Calculated properties

- Ba2SrTeO6 (R-3): DFT-r2SCAN calculated density 6.12 g/cm³, decomposition energy (negative if stable) -45 meV per atom, cohesive energy 5.08 eV per atom
- V3Ru4Si (R-3m): DFT-r2SCAN calculated density 9.29 g/cm³, decomposition energy (negative if stable) -4 meV per atom, cohesive energy 5.96 eV per atom, density of states at the Fermi level 0.67 per eV per atom
- orthorhombic GaMn5 (Cmmm): DFT-r2SCAN calculated density 6.51 g/cm³, decomposition energy (negative if stable) 16 meV per atom, cohesive energy 3.26 eV per atom, density of states at the Fermi level 0.51 per eV per atom
- tetragonal TiV3 (P4/nmm): DFT-r2SCAN calculated density 5.66 g/cm³, cohesive energy 4.66 eV per atom, density of states at the Fermi level 1.22 per eV per atom